Within r2SCAN, Au5Cu5Sn2 (No. 3) (at a pressure of 7.5 GPa) is found to have a unit-cell parameter a of 5.329 angstrom, a b of 4.627 angstrom, a lattice parameter c of 7.359 angstrom, a D_calc of 14.13 g/cc, a mean nearest-neighbour (NN) spacing of 2.669 angstrom and a minimum first-shell coordination distance d_min of Sn of 2.663 angstrom.
NaBaTiBiO6 (F-43m) was studied in MACE-MPA-0 (machine-learned potential), where its aggregate compressional wave velocity VP equals 6.062 km s⁻¹, its transverse elastic wave velocity in the polycrystal equals 3.476 km s⁻¹ and its θD from elastic constants equals 478.4 K.
Within PBEsol, orthorhombic tridymite (SiO2) (C2221) (+2.4% biaxial strain in the (010) plane, other dimensions held) is found to have an E(ε) − E(0) of 1.534 meV atom⁻¹ and a mean in-plane stress σ∥ (positive = tensile) of 0.804 GPa.
SrGeOSe2 (P212121) was studied in r²SCAN+rVV10, where its formation energy equals -1.7 eV atom⁻¹.
Within r2SCAN, CoNi12Au3 (P4/mmm) (on the lattice of CoNi12Cu3) is found to have a mean nearest-neighbour (NN) spacing of 2.428 angstrom and a mean distance between the gold site and the 12 closest atoms of 2.496 angstrom.
Within r²SCAN+D3(BJ), DyIBr (P21/m) is found to have a formation energy of -2.1 eV atom⁻¹.
Bi2LiNaSe4 (No. 10) was studied in r2SCAN, where its bulk modulus K equals 40 GPa.
BaMnOsO6 (P312) (spins parallel) was studied in PBEsol, where its volume equals 14 A^3/atom.